Computed values

Calculations on Pb substituting for Se in free-standing monolayer 2H-WSe2 with dielectric-dependent range-separated hybrid r²SCAN (remark: such values missed their lab check) yield an ε(+1/0) − E_v of 0.56 eV, a donor ionization energy (+1/0) of 2.01 eV, a position of the +1/0 defect transition level relative to E_vac of -5.20 eV, an acceptor ionization energy (0/-1) of 1.67 eV, an E_c − ε(0/-1) of 0.90 eV and a position of the 0/-1 defect transition level relative to E_vac of -4.09 eV.